First-principles data

crystal  symmetry  case  theory  remark  result  experiment
Ta$_2$Nb$_2$Ru$_5$  Immm  -  optB88-vdW  -  density of electronic states g(E) within roughly 0.2 eV on either side of the Fermi level 0.833 states/eV per atom  -
Mn$_{4}$NbW  No. 164  +2% (0001) biaxial strain  HSE06 hybrid DFT  -  volume per atom 12.6 Å³ per atom  -
C$_7$H$_{11}$NO$_4$  P2$_1$  under 2 GPa  rVV10  -  hole conductivity effective mass (directional harmonic mean) 2.608 mₑ  -
SnB2VO6  R-3  -0.8% uniaxial strain along [0001]  SevenNet-l3i5 (machine-learned potential)  -  E(ε) − E(0) 0.157 meV/atom; applied uniaxial stress (σ > 0 for tension) -0.567 GPa  -
SrLa$_4$Mg  P4/mmm  -  WC  -  density of electronic states g(E) within roughly 0.2 eV on either side of the Fermi level 1.221 states/eV per atom; Hill-averaged shear modulus G$_H$ 14.51 GPa; Young's modulus E in the Hill approximation 36.93 GPa; elastic stiffness constant C$_{11}$ 45.56 GPa; elastic stiffness constant C$_{12}$ 8.91 GPa; elastic stiffness constant C$_{13}$ 24.54 GPa  -
HfSn$_3$SSe$_7$  P3m1  -  SevenNet-l3i5+D3(BJ) (machine-learned potential)  -  Hill-averaged shear modulus G$_H$ 16.59 GPa; Young's modulus E in the Hill approximation 42.24 GPa; elastic stiffness constant C$_{11}$ 91.67 GPa; elastic stiffness constant C$_{12}$ 34.71 GPa; elastic stiffness constant C$_{13}$ 14.08 GPa; elastic stiffness constant C$_{33}$ 27.43 GPa  -
AgHgPS$_4$  I$\bar{4}$  -  DFT (PBEsol)  -  effective mass of electrons 0.24 mₑ  -
YbFeIn$_5$  P4/mmm  -  r2SCAN+SOC  not the ground state; 4f levels left out  theoretical bandgap 0.00 eV  -
FeSbTe  P2$_1$/c  under uniaxial strain of +0.75% in the [100] direction  MS2  -  theoretical bandgap 0.44 eV  -
Ni$_2$Ag$_2$Cu$_3$Al$_3$  Cm  -  EAM (force field)  -  volume per atom 15.1 Å³ per atom  -
Ti$_4$CoS$_8$  C2/m  -  DFT (PBEsol)  -  density of electronic states g(E) within roughly 0.4 eV on either side of the Fermi level 0.438 states/eV per atom; spin polarisation in the vicinity of the Fermi level -4.22 %; largest atomic spin magnetic moment 0.574 Bohr magnetons  -
MgS  P4$_2$/mnm  -  BEEF-vdW  -  ΔH$_f$ -1.51 eV/atom  MgS (Fm-3m): formation enthalpy = -347 kJ/mol, or -1.8 eV/atom (298 K)